Simulation summary

compound; space group; system; lab value; functional; remark; result
BeMgSe₂; Cm; -; -; DFT-LDA; -; "calculated widest gap near the Fermi level 2.595 eV; calculated gap between filled and empty levels 2.595 eV"
AlCrLa₃S₇; P6₃; point defect V_La⁰, 24-atom simulation cell; -; HSE06 hybrid DFT; -; "calculated widest gap near the Fermi level 1.829 eV; calculated gap between filled and empty levels 0.269 eV; net spin moment of the cell 5 μB; largest spin moment on one atom 3.025 μB"
Sr2CoTaO6; Fm-3m; Ir substituting for Co, 1 in 4; -; r2SCAN+rVV10; doubtful; calculated widest gap near the Fermi level 0.997 eV
cinnabar-type cadmium telluride; -; point defect Ca_Cd, doped with 8.33% calcium; undoped CdTe (cubic, F-43m): band gap 1.44 eV (direct); r2SCAN0; -; "calculated widest gap near the Fermi level 2.011 eV; calculated gap between filled and empty levels 2.011 eV"
Ga8Te2Se5S; P1; As substituting for Te (site 2 of 2), 1 in 4; -; DFT-LDA; doubtful; calculated widest gap near the Fermi level 0.289 eV
AlNbO₄ (aluminum niobate); I4₁md; point defect Cd_Al, 1-in-6 replacement; -; r2SCAN0; doubtful: the cell isn't fully relaxed; "calculated widest gap near the Fermi level 3.558 eV; calculated gap between filled and empty levels 3.558 eV; net spin moment of the cell 1 μB; largest spin moment on one atom 0.854 μB"
MgBa₂F₆; P3̄m1; point defect O_F, 1-in-18 replacement; -; GW (G0W0 from r2SCAN); doubtful; calculated widest gap near the Fermi level 5.276 eV
Ga₂S₃ (gallium(III) sulfide); -; 2D slab; -; DFT (PBEsol); -; "calculated widest gap near the Fermi level 1.924 eV; calculated gap between filled and empty levels 1.924 eV"
ZrGeSiN₄; I2₁2₁2₁; point defect V_N⁰ (4-fold site), 28-atom simulation cell; -; HISS; doubtful; calculated widest gap near the Fermi level 1.154 eV
Zn₂Cd₂SeTe₃; Pm; point defect Oᵢ⁰, 32-atom simulation cell; -; r2SCANh; -; "calculated widest gap near the Fermi level 1.861 eV; calculated gap between filled and empty levels 1.861 eV"
PtSn₃S₅Se₃; Pm; point defect P_S (site 1 of 5), 1-in-10 replacement; -; r2SCAN+D3(BJ); doubtful: the moment doesn't fit the electron count, so bands are partly filled on this k-mesh; "calculated widest gap near the Fermi level 0.464 eV; calculated gap between filled and empty levels 0.000 eV"
InGa6As7; Cm; P substituting for As (site 5 of 7), 1 in 21; -; M06-2X; -; "calculated widest gap near the Fermi level 3.936 eV; calculated gap between filled and empty levels 3.936 eV"
AgPS; Pnma; Te substituting for S, 1 in 8; -; M06-SX; -; "calculated widest gap near the Fermi level 0.639 eV; calculated gap between filled and empty levels 0.639 eV"
Cu₂GeSe₃ (copper germanium selenide); Cmc2₁; point defect S_Se (next to 3 Cu and 1 Ge), 1-in-18 replacement; undoped Cu2GeSe3 (Imm2): band gap 0.78 eV (direct); HSE06 hybrid DFT; -; "calculated widest gap near the Fermi level 0.811 eV; calculated gap between filled and empty levels 0.811 eV"
In₂Ag₂S₃Se; C2; point defect Te_S (site 1 of 2), 1-in-12 replacement; -; N12-SX; -; "calculated widest gap near the Fermi level 1.271 eV; calculated gap between filled and empty levels 1.271 eV"
InLiFr₂Cl₆; Fm3̄m; point defect Liᵢ⁰, 30-atom simulation cell; -; HSE06 hybrid DFT; -; "calculated widest gap near the Fermi level 3.592 eV; calculated gap between filled and empty levels 0.000 eV"